First-principles data

When Rb2PdSSe (space group Imm2, No. 44) is calculated with r2SCAN meta-GGA, the static dielectric constant ε_0 is 9.